Calculated properties

Calculations on gadolinium aluminate (001) deposited on strontium peroxide (001) with r2SCAN+rVV10 with HSE06 band edges (remark: 4f levels left out) yield a valence band lineup (GdAlO3 measured from SrO2) of -0.339 eV and a conduction band lineup (GdAlO3 measured from SrO2) of 1.79 eV.

Calculations on tellurium trioxide (01-12) deposited on ferroelectric orthorhombic zirconia(100) with r2SCAN+rVV10 with HSE06 band edges yield a valence band lineup (TeO3 measured from ZrO2) of -1.44 eV and a conduction band lineup (TeO3 measured from ZrO2) of -3.80 eV.

Calculations on cuprous chromite (1-102) deposited on indium phosphide (100) with r2SCAN+rVV10 with HSE06 band edges yield a valence band lineup (CuCrO2 measured from InP) of -0.779 eV and a conduction band lineup (CuCrO2 measured from InP) of 1.10 eV.

Calculations on gadolinium aluminate (100) deposited on ferroelectric orthorhombic hafnium oxide (110) with r2SCAN+rVV10 with HSE06 band edges (remark: 4f levels left out) yield a valence band lineup (GdAlO3 measured from HfO2) of -0.253 eV and a conduction band lineup (GdAlO3 measured from HfO2) of 0.543 eV.

Calculations on yttrium fluoride (010) deposited on barium bismuthate (010) with r2SCAN+rVV10 with HSE06 band edges yield a valence band lineup (YF3 measured from BaBiO3) of -4.46 eV and a conduction band lineup (YF3 measured from BaBiO3) of 5.26 eV.

With r2SCAN+rVV10 with HSE06 band edges, we obtain for germanium(110) deposited on cadmium diphosphide (100) a valence band lineup (Ge measured from CdP2) of 1.13 eV and a conduction band lineup (Ge measured from CdP2) of -0.321 eV.

With r2SCAN+rVV10 with HSE06 band edges, we obtain for F-43m ScNiSb(110) on Fd-3m C(110) a valence band lineup (ScNiSb measured from C) of 0.830 eV and a conduction band lineup (ScNiSb measured from C) of -4.11 eV.

Calculations on P-3m1 La2O3(0001) on Fd-3m Si(111) with r2SCAN+rVV10 with HSE06 band edges yield a valence band lineup (La2O3 measured from Si) of -3.38 eV and a conduction band lineup (La2O3 measured from Si) of 0.783 eV. Measurements on the interface of Si with La2O3 find a valence band offset of 3 eV (Si's edge is the higher, film, XPS) and a conduction band offset of 2.3 eV (in size, film, XPS).

Calculations on calcium peroxide (001) deposited on silicon(111) with r2SCAN+rVV10 with HSE06 band edges yield a valence band lineup (CaO2 measured from Si) of -0.685 eV and a conduction band lineup (CaO2 measured from Si) of 3.31 eV.

With r2SCAN+rVV10 with HSE06 band edges, we obtain for Bi2MoO6(100) deposited on germanium(110) a valence band lineup (Bi2MoO6 measured from Ge) of -2.92 eV and a conduction band lineup (Bi2MoO6 measured from Ge) of -0.548 eV.

With r2SCAN+rVV10 with HSE06 band edges, we obtain for rhombohedral germanium telluride (11-20) deposited on tetragonal zirconia(100), lattice match 2 a valence band lineup (GeTe measured from ZrO2) of 3.90 eV and a conduction band lineup (GeTe measured from ZrO2) of -1.09 eV.

With r2SCAN+rVV10 with HSE06 band edges, we obtain for lithium cobalt oxide (10-14) deposited on InGa3N4(010) [wurtzite (11-20)] a valence band lineup (LiCoO2 measured from InGa3N4) of -0.492 eV and a conduction band lineup (LiCoO2 measured from InGa3N4) of 1.57 eV.

Calculations on cubic hafnium oxide (111) deposited on red lead (110) with r2SCAN+rVV10 with HSE06 band edges yield a valence band lineup (HfO2 measured from Pb3O4) of -1.26 eV and a conduction band lineup (HfO2 measured from Pb3O4) of 2.43 eV.

Calculations on barium orthoplumbate (001) deposited on NbRuSb(100) with r2SCAN+rVV10 with HSE06 band edges yield a valence band lineup (Ba2PbO4 measured from NbRuSb) of -2.07 eV and a conduction band lineup (Ba2PbO4 measured from NbRuSb) of -0.653 eV.

With r2SCAN+rVV10 with HSE06 band edges, we obtain for hafnium disulfide (0001) deposited on thorium dioxide (111) a valence band lineup (HfS2 measured from ThO2) of 0.468 eV and a conduction band lineup (HfS2 measured from ThO2) of -3.72 eV.

With r2SCAN+rVV10 with HSE06 band edges, we obtain for strontium pyroniobate (010) deposited on yttrium scandate (001) a valence band lineup (Sr2Nb2O7 measured from YScO3) of -1.90 eV and a conduction band lineup (Sr2Nb2O7 measured from YScO3) of -4.15 eV.

Calculations on Ca5P3O12F(11-20) deposited on InGaN2(110) [wurtzite (10-10)] with r2SCAN+rVV10 with HSE06 band edges yield a valence band lineup (Ca5P3O12F measured from InGaN2) of -1.84 eV and a conduction band lineup (Ca5P3O12F measured from InGaN2) of 4.11 eV.

With r2SCAN+rVV10 with HSE06 band edges, we obtain for Ge2ON2(010) deposited on zinc metasilicate (100) a valence band lineup (Ge2ON2 measured from ZnSiO3) of 0.0706 eV and a conduction band lineup (Ge2ON2 measured from ZnSiO3) of -1.02 eV.

With r2SCAN+rVV10 with HSE06 band edges, we obtain for silicon(111) deposited on magnesium germanide (111) a valence band lineup (Si measured from Mg2Ge) of -0.232 eV and a conduction band lineup (Si measured from Mg2Ge) of 0.463 eV.

Calculations on rhombohedral alumina(01-12) deposited on MgPdF6(01-12) with r2SCAN+rVV10 with HSE06 band edges yield a valence band lineup (Al2O3 measured from MgPdF6) of 1.21 eV and a conduction band lineup (Al2O3 measured from MgPdF6) of 5.17 eV.

With r2SCAN+rVV10 with HSE06 band edges, we obtain for Pm-3m CsBr(110) on P4/nmm ThOTe(001) a valence band lineup (CsBr measured from ThOTe) of -1.05 eV and a conduction band lineup (CsBr measured from ThOTe) of 3.97 eV.

Calculations on aluminum antimonide (110) deposited on aluminum phosphide (110) with r2SCAN+rVV10 with HSE06 band edges yield a valence band lineup (AlSb measured from AlP) of 1.16 eV and a conduction band lineup (AlSb measured from AlP) of 0.450 eV.

With r2SCAN+rVV10 with HSE06 band edges, we obtain for cuprous chromite (1-102) deposited on barium hydride bromide (001) a valence band lineup (CuCrO2 measured from BaHBr) of 0.258 eV and a conduction band lineup (CuCrO2 measured from BaHBr) of -0.562 eV.

Calculations on F-43m TiPtSn(110) on Pnma YAlO3(001) with r2SCAN+rVV10 with HSE06 band edges yield a valence band lineup (TiPtSn measured from YAlO3) of 3.76 eV and a conduction band lineup (TiPtSn measured from YAlO3) of -2.39 eV.

With r2SCAN+rVV10 with HSE06 band edges, we obtain for rhombohedral indium monoselenide (0001) deposited on strontium tungstate (101), lattice match 2 a valence band lineup (InSe measured from SrWO4) of 1.26 eV and a conduction band lineup (InSe measured from SrWO4) of -3.56 eV.

With r2SCAN+rVV10 with HSE06 band edges, we obtain for SrZn2As2(0001) deposited on magnesium iodide (0001), lattice match 2 a valence band lineup (SrZn2As2 measured from MgI2) of 2.37 eV and a conduction band lineup (SrZn2As2 measured from MgI2) of -0.681 eV.

With r2SCAN+rVV10 with HSE06 band edges, we obtain for F-43m ZnTe(100) on Fm-3m BaO(100) a valence band lineup (ZnTe measured from BaO) of 1.63 eV and a conduction band lineup (ZnTe measured from BaO) of 0.440 eV.

Calculations on I4/mcm SrS2(001) on Fm-3m SrSe(100) with r2SCAN+rVV10 with HSE06 band edges yield a valence band lineup (SrS2 measured from SrSe) of -1.11 eV and a conduction band lineup (SrS2 measured from SrSe) of -1.68 eV.

With r2SCAN+rVV10 with HSE06 band edges, we obtain for argon(111) deposited on aluminum nitride (10-10), lattice match 4 a valence band lineup (Ar measured from AlN) of -4.42 eV and a conduction band lineup (Ar measured from AlN) of 0.349 eV.

With r2SCAN+rVV10 with HSE06 band edges, we obtain for barium trisulfide (100) deposited on K2PtS2(011) a valence band lineup (BaS3 measured from K2PtS2) of -1.41 eV and a conduction band lineup (BaS3 measured from K2PtS2) of -1.36 eV.

Calculations on SrMg2Sb2(0001) deposited on zinc tin phosphide (110) with r2SCAN+rVV10 with HSE06 band edges yield a valence band lineup (SrMg2Sb2 measured from ZnSnP2) of 0.332 eV and a conduction band lineup (SrMg2Sb2 measured from ZnSnP2) of -0.0898 eV.

Calculations on NaInS2(10-14) deposited on lanthanum lutetium oxide (100) with r2SCAN+rVV10 with HSE06 band edges yield a valence band lineup (NaInS2 measured from LaLuO3) of 1.12 eV and a conduction band lineup (NaInS2 measured from LaLuO3) of -2.63 eV.